C$_{4}$H$_{12}$Br$_{4}$CuN$_{2}$ (space group C2/c, no. 15), under 9 GPa pressure
functional: PBEsol+D3(BJ)
total magnetic moment per atom: 0.04 μB/atom

BaFe2As4O14 (space group C2/c)
functional: HSE06
remark: not the ground state
total magnetic moment per atom: 0.48 μB/atom

CsCrP$_{2}$S$_{7}$ (space group C2, no. 5)
functional: PBEsol+SOC
total magnetic moment per atom: 0.27 μB/atom

Ir$_{3}$Co (space group C2/m, no. 12), parallel spin configuration
functional: PBEsol+SOC
remark: doubtful
total magnetic moment per atom: 0.30 μB/atom

MnFe$_{3}$ (space group P2/m, no. 10)
functional: LDA
total magnetic moment per atom: 1.70 μB/atom

RhNiAl (space group P3m1, no. 156)
functional: PBEsol
remark: doubtful
total magnetic moment per atom: 0.08 μB/atom

Co$_{2}$Pt (space group C2/m, no. 12), parallel spin configuration
functional: r²SCAN+SOC
total magnetic moment per atom: 1.34 μB/atom

MnFe8Pd2Ni (space group Pmm2), +1.2% uniaxial strain along [001]
functional: HISS
total magnetic moment per atom: 2.47 μB/atom